| formula | symmetry | system | functional | remark | result | experimental value |
|---|---|---|---|---|---|---|
| Nb2Se5 | No. 65 | - | DFT (PBE) | doubtful | total DOS at the Fermi energy 0.863 states/eV per atom | - |
| RbAlPBr | No. 9 | +1.5% equibiaxial strain in (100) | PET-MAD-S 1.6 (machine-learned potential) | - | mean atomic volume 32.8 Å³/atom | - |
| wurtzite AlAs | P63mc | - | PBE+D3(BJ) | - | K_0 72 GPa | AlAs (F-43m): bulk modulus = 75.3 GPa |
| TiMn2 | No. 194 | - | DFT (PBEsol) | - | D(E) averaged from about 0.4 eV below to about 0.4 eV above E_F 1.233 states/eV per atom | - |
| CsTlIBr | P4/mmm | - | DFT (PBE) | - | mean atomic volume 49.5 Å³/atom | - |
| ordered Ta0.25Nb0.75Bi | No. 25 | at 1.5 gigapascals | DFT (PBE) | - | lattice constant a 3.837 angstrom; cell parameter along the b axis 3.845 angstrom; lattice constant c 12.45 angstrom; volumetric mass density 11.72 g/cm3; average nearest-neighbor distance ⟨d_NN⟩ 2.876 angstrom | - |
| ordered GeS0.25Se0.75 | No. 6 | -0.8% equibiaxial strain in (001) | HSE06@PBE | - | calculated smallest direct gap 1.452 eV | - |
| PbO | - | sheet, +3% uniaxial strain in its plane, at right angles to a shortest lattice vector, other dimensions held | DFT (PBE) | - | E_strain 2.309 meV atom⁻¹; uniaxial stress (tension positive) 0.734 N/m | - |